Calculated properties

compound	system	theory	remark	result
In-Ga-Zn oxide (amorphous, 2:1:3 metal atomic ratio)	O atom (bonded to 2 In and 2 Zn at 1.97 to 2.23 Å), defect-free, quenched sample 2	r2SCAN with semicore states	such values missed their lab check; a learned potential made the glass	C_Q (e²qQ/h) of ¹⁷O 5.68 MHz
In-Ga-Zn oxide (amorphous, 4:1:1 metal atomic ratio)	O atom (of a hydroxyl; neighbours In at 2.07 Å (which has 5 O), In at 2.16 Å (6 O); H at 0.999 Å; 1.0 Å from the defect) at interstitial H (charge +1; as a hydroxyl; nearest metals In at 2.7 Å, In at 2.8 Å, In at 2.9 Å, In at 3.0 Å and In at 3.1 Å)	HSE06 on r2SCAN geometries	such values missed their lab check; a learned potential made the glass; includes a lasting rearrangement of the glass	C_Q (e²qQ/h) of ¹⁷O -5.01 MHz; electric-field-gradient (EFG) asymmetry η 0.75
amorphous In-Ga mixed oxide with a molar In-to-Ga ratio of 3:1	O atom (bonded to 2 In and 1 Ga at 1.94 to 2.14 Å), defect-free, quenched sample 1	r2SCAN with semicore states	such values missed their lab check; a learned potential made the glass	C_Q (e²qQ/h) of ¹⁷O 2.96 MHz
low-density non-crystalline InGaZnO4 (mass density 5.53 g/cm³)	O atom (bonded to 1 In and 2 Ga at 1.88 to 2.04 Å), defect-free, quenched sample 6	LAK on r2SCAN geometries	such values missed their lab check; a learned potential made the glass	C_Q (e²qQ/h) of ¹⁷O 5.73 MHz
In-Ga-Zn oxide (amorphous, 1:2:1 metal atomic ratio)	O atom (bonded to 2 In and 2 Ga; 2.73 Å from the defect) at an O vacancy holding two H (charge +2; as one H on metal and a hydroxyl; the missing O was bonded to 2 In, 1 Ga and 1 Zn; nearest metals Zn at 2.0 Å, Ga at 2.1 Å, In at 2.5 Å, In at 2.9 Å and Ga at 3.2 Å)	r2SCAN	such values missed their lab check; a learned potential made the glass	C_Q (e²qQ/h) of ¹⁷O -2.51 MHz; electric-field-gradient (EFG) asymmetry η 0.81
In-Ga-Zn oxide (amorphous, 4:2:3 metal atomic ratio)	O atom (bonded to 1 In and 2 Ga; 3.27 Å from the defect) at interstitial H (charge +1; as a hydroxyl; nearest metals Zn at 2.5 Å, Zn at 2.7 Å, Zn at 2.8 Å, In at 2.9 Å and Ga at 3.6 Å)	r2SCAN	such values missed their lab check; a learned potential made the glass; the sign means little, as η is near 1	C_Q (e²qQ/h) of ¹⁷O -5.07 MHz; electric-field-gradient (EFG) asymmetry η 0.98
In-Ga-Zn oxide (amorphous, 2:1:2 metal atomic ratio)	O atom (bonded to 2 In and 2 Zn at 2.02 to 2.14 Å), defect-free, quenched sample 3	r2SCAN with semicore states	such values missed their lab check; a learned potential made the glass	C_Q (e²qQ/h) of ¹⁷O -1.48 MHz
amorphous In-Zn mixed oxide with a molar In-to-Zn ratio of 1:3	O atom (bonded to 4 Zn; 3.08 Å from the defect) at interstitial H (charge -1; as H on metal; nearest metals Zn at 1.6 Å, Zn at 1.9 Å, In at 2.9 Å, Zn at 3.0 Å and Zn at 3.0 Å)	LAK on r2SCAN geometries	such values missed their lab check; a learned potential made the glass; usually not the lowest form at this charge; the sign means little, as η is near 1	C_Q (e²qQ/h) of ¹⁷O 2.19 MHz
amorphous In-Zn mixed oxide with a molar In-to-Zn ratio of 1:5	O atom (bonded to 1 In and 3 Zn at 1.94 to 2.17 Å) (the higher in coupling of 2 such), defect-free, quenched sample 1	r2SCAN with semicore states	such values missed their lab check; a learned potential made the glass	C_Q (e²qQ/h) of ¹⁷O 2.66 MHz
amorphous In-Ga oxide (In:Ga = 1:5)	O atom (bonded to 3 Ga at 1.84 to 1.98 Å) (the 3rd highest in coupling of 4 such), defect-free, quenched sample 1	r2SCAN	such values missed their lab check; a learned potential made the glass	C_Q (e²qQ/h) of ¹⁷O 5.77 MHz; electric-field-gradient (EFG) asymmetry η 0.54
In-Ga-Zn oxide (amorphous, 1:1:4 metal atomic ratio)	O atom (bonded to 1 Ga and 2 Zn at 1.84 to 2.02 Å), defect-free, quenched sample 1	HSE06 on r2SCAN geometries	such values missed their lab check; a learned potential made the glass	C_Q (e²qQ/h) of ¹⁷O 3.77 MHz
In-Ga-Zn oxide (amorphous, 10:1:1 metal atomic ratio)	O atom (bonded to 4 In; 2.97 Å from the defect) at an O vacancy holding one H (charge -1; as H on metal; the missing O was bonded to 2 In and 1 Ga; nearest metals Ga at 2.0 Å, In at 2.7 Å, In at 3.0 Å, In at 3.1 Å and In at 3.4 Å)	r2SCAN	such values missed their lab check; a learned potential made the glass; it may ionize in a larger cell; metals trap two of the electrons, and in HSE06 such forms are almost never as stable as charge +1; includes a lasting rearrangement of the glass	C_Q (e²qQ/h) of ¹⁷O -2.89 MHz; electric-field-gradient (EFG) asymmetry η 0.57
In-Ga-Zn oxide (amorphous, 1:3:6 metal atomic ratio)	O atom (bonded to 3 Zn at 1.83 to 1.89 Å), defect-free, quenched sample 3	r2SCAN	such values missed their lab check; a learned potential made the glass	C_Q (e²qQ/h) of ¹⁷O 5.01 MHz; electric-field-gradient (EFG) asymmetry η 0.23
amorphous Ga-Zn mixed oxide with a molar Ga-to-Zn ratio of 1:1	O atom (bonded to 3 Ga; 2.60 Å from the defect) at an O vacancy holding one H (charge +1; as H on metal; the missing O was bonded to 3 Ga; nearest metals Ga at 1.7 Å, Ga at 2.0 Å, Ga at 2.7 Å, Zn at 3.2 Å and Zn at 3.2 Å)	r2SCAN	such values missed their lab check; a learned potential made the glass	C_Q (e²qQ/h) of ¹⁷O 4.75 MHz; electric-field-gradient (EFG) asymmetry η 0.58
amorphous In2O3	O atom (bonded to 4 In; 2.97 Å from the defect) at an O vacancy holding one H (charge +1; as H on metal; the missing O was bonded to 3 In; nearest metals In at 2.1 Å, In at 2.3 Å, In at 3.1 Å, In at 3.7 Å and In at 3.9 Å)	HSE06 on r2SCAN geometries	such values missed their lab check; a learned potential made the glass; includes a lasting rearrangement of the glass	C_Q (e²qQ/h) of ¹⁷O 2.21 MHz
amorphous In-Ga-Zn oxide (In:Ga:Zn = 3:1:2)	O atom (bonded to 2 In and 1 Ga; 3.42 Å from the defect) at an O vacancy (charge 0; the missing O was bonded to 1 In and 3 Zn; nearest metals In at 1.7 Å, Zn at 2.0 Å, Zn at 2.3 Å, Zn at 2.5 Å and Zn at 3.4 Å)	LAK on r2SCAN geometries	such values missed their lab check; a learned potential made the glass; it may ionize in a larger cell	C_Q (e²qQ/h) of ¹⁷O 4.90 MHz
amorphous In-Ga oxide (In:Ga = 1:1)	O atom (bonded to 3 In and 1 Ga; 2.67 Å from the defect) at an O vacancy (charge 0; the missing O was bonded to 1 In and 3 Ga; nearest metals In at 1.5 Å, Ga at 1.6 Å, Ga at 2.7 Å, Ga at 2.7 Å and Ga at 3.1 Å)	LAK on r2SCAN geometries	such values missed their lab check; a learned potential made the glass; includes a lasting rearrangement of the glass	C_Q (e²qQ/h) of ¹⁷O -1.62 MHz
In-Ga-Zn oxide (amorphous, 3:1:1 metal atomic ratio)	O atom (bonded to 4 In; 3.26 Å from the defect) at interstitial H (charge +1; as a hydroxyl; nearest metals In at 2.6 Å, In at 2.6 Å, In at 3.0 Å, Ga at 3.2 Å and In at 3.8 Å)	r2SCAN	such values missed their lab check; a learned potential made the glass	C_Q (e²qQ/h) of ¹⁷O -1.36 MHz; electric-field-gradient (EFG) asymmetry η 0.35
amorphous In-Ga mixed oxide with a molar In-to-Ga ratio of 2:1	O atom (bonded to 1 In and 2 Ga; 3.11 Å from the defect) at interstitial H (charge +1; as a hydroxyl; nearest metals Ga at 2.4 Å, In at 2.7 Å, Ga at 2.8 Å, Ga at 3.0 Å and In at 3.2 Å)	r2SCAN	such values missed their lab check; a learned potential made the glass	C_Q (e²qQ/h) of ¹⁷O 2.27 MHz; electric-field-gradient (EFG) asymmetry η 0.35
amorphous Ga-Zn oxide (Ga:Zn = 1:5)	O atom (bonded to 1 Ga and 3 Zn; to 1 Ga and 2 Zn without the defect; 3.93 Å from the defect) at an O vacancy (charge +2; the missing O was bonded to 4 Zn; nearest metals Zn at 1.9 Å, Zn at 2.4 Å, Zn at 2.7 Å, Zn at 2.8 Å and Ga at 3.1 Å)	LAK on r2SCAN geometries	such values missed their lab check; a learned potential made the glass; includes a lasting rearrangement of the glass; the sign means little, as η is near 1	C_Q (e²qQ/h) of ¹⁷O -2.82 MHz
amorphous In-Zn oxide (In:Zn = 1:2)	O atom (bonded to 1 In and 3 Zn; 3.14 Å from the defect) at an O vacancy (charge 0; the missing O was bonded to 2 In and 2 Zn; nearest metals In at 1.5 Å, Zn at 1.9 Å, In at 2.6 Å, Zn at 3.0 Å and Zn at 3.0 Å)	HSE06 on r2SCAN geometries	such values missed their lab check; a learned potential made the glass	C_Q (e²qQ/h) of ¹⁷O -2.09 MHz
In-Ga-Zn oxide (amorphous, 1:1:2 metal atomic ratio)	O atom (bonded to 1 In, 1 Ga and 2 Zn; 2.81 Å from the defect) at an O vacancy holding two H (charge +2; as one H on metal and a hydroxyl; the missing O was bonded to 3 In and 1 Zn; nearest metals Zn at 1.9 Å, In at 2.0 Å, In at 2.3 Å, In at 2.9 Å and Zn at 3.7 Å)	r2SCAN	such values missed their lab check; a learned potential made the glass	C_Q (e²qQ/h) of ¹⁷O -2.30 MHz; electric-field-gradient (EFG) asymmetry η 0.57
In-Ga-Zn oxide (amorphous, 2:2:1 metal atomic ratio)	O atom (bonded to 2 In and 1 Zn at 1.85 to 2.07 Å), defect-free, quenched sample 6	r2SCAN with semicore states	such values missed their lab check; a learned potential made the glass	C_Q (e²qQ/h) of ¹⁷O 4.36 MHz
In-Ga-Zn oxide (amorphous, 2:1:1 metal atomic ratio)	O atom (bonded to 3 In and 1 Ga at 1.84 to 2.61 Å), defect-free, quenched sample 3	LAK on r2SCAN geometries	such values missed their lab check; a learned potential made the glass	C_Q (e²qQ/h) of ¹⁷O 4.42 MHz